| formula | symmetry | case | method | DOS within ~0.4 eV of E<sub>F</sub> [states/eV per atom] |
|---|---|---|---|---|
| (001)-oriented intermetallic Ca<sub>4</sub>Ir surface | No. 141 | 6.1 Å film | DFT-HSE06 | 0.578 |
| TaNiTe2 | Pmna | - | vdW-DF3-opt1 | 0.470 |